Simulation summary

The (100) surface of Hf2Ag [I4/mmm] (6.4 Å film) was studied in PBE, where its mean NN distance equals 2.981 Å, its vertical distance between the film's topmost and bottommost nuclei equals 4.708 Å and its shortest nearest-neighbor distance equals 2.959 Å. Within PBEsol, a (100)-oriented surface of GeSc2Te4 [I-4m2, #119] (film thickness 5.8 Å) is found to have a mean NN distance of 2.756 Å, a vertical distance between the film's topmost and bottommost nuclei of 3.648 Å and a shortest nearest-neighbor distance of 2.721 Å. Within r2SCAN, a (010)-oriented surface of In2Ga2AlP5 (indium gallium aluminum phosphide) [Cm, #8] (film thickness 4.0 Å) is found to have a mean NN distance of 2.328 Å, a vertical distance between the film's topmost and bottommost nuclei of 2.832 Å and a shortest nearest-neighbor distance of 2.276 Å. A (010)-oriented surface of In2GaAlP4 (indium gallium aluminum phosphide) [Cm, #8] (film thickness 8.0 Å) was studied in r2SCAN, where its mean NN distance equals 2.389 Å, its vertical distance between the film's topmost and bottommost nuclei equals 6.620 Å and its shortest nearest-neighbor distance equals 2.318 Å. A (001)-oriented surface of NaCl-type lanthanum monoantimonide (film thickness 13.1 Å) was studied in PBE, where its mean NN distance equals 3.231 Å, its vertical distance between the film's topmost and bottommost nuclei equals 9.908 Å and its shortest nearest-neighbor distance equals 3.188 Å. Within PBEsol, a (110)-oriented surface of body-centered cubic columbium (film thickness 18.5 Å) is found to have a mean NN distance of 2.790 Å, a vertical distance between the film's topmost and bottommost nuclei of 16.00 Å and a shortest nearest-neighbor distance of 2.753 Å. Within rev-vdW-DF2, a two-dimensional crystal of gray arsenic [R-3m, #166] (1L) is found to have a mean NN distance of 2.505 Å, a vertical distance between the top and bottom atoms of 1.406 Å and an a of 3.590 Å. Within LDA, the (001) surface of C49 TiSi2 [Cmcm] (5.3 Å film) is found to have a mean NN distance of 2.460 Å, a vertical distance between the film's topmost and bottommost nuclei of 3.729 Å and a shortest nearest-neighbor distance of 2.356 Å. A (10-10)-oriented surface of wurtzite magnesium telluride (film thickness 16.0 Å) was studied in PBE, where its mean NN distance equals 2.775 Å, its vertical distance between the film's topmost and bottommost nuclei equals 13.78 Å and its shortest nearest-neighbor distance equals 2.684 Å. A (010)-oriented surface of alumotantite (aluminum orthotantalate) (film thickness 5.7 Å) was studied in PBE, where its mean NN distance equals 1.809 Å, its vertical distance between the film's topmost and bottommost nuclei equals 4.419 Å and its shortest nearest-neighbor distance equals 1.771 Å. Within PBE, a (010)-oriented surface of Pd2Pt4Ge3 (palladium platinum germanide) [Amm2, #38] (film thickness 5.8 Å) is found to have a mean NN distance of 2.508 Å, a vertical distance between the film's topmost and bottommost nuclei of 4.194 Å and a shortest nearest-neighbor distance of 2.459 Å. A two-dimensional crystal of VSn2S3Se3 [Cm, #8] (1L) was studied in PBE+D3(BJ), where its mean NN distance equals 2.521 Å, its vertical distance between the top and bottom atoms equals 3.335 Å, its a equals 3.595 Å and its unit cell dimension b equals 19.23 Å.